| Crystal | Space group | Theory | Hull distance [meV atom⁻¹] | Cohesive energy [eV atom⁻¹] | Mass per unit volume [g/cm3] | Energy of formation including the spin-orbit interaction [eV atom⁻¹] |
|---|---|---|---|---|---|---|
| Ta4ZnS8 | F-43m, no. 216 | r2SCAN | 16 | 5.56 | 6.96 | -1.175 |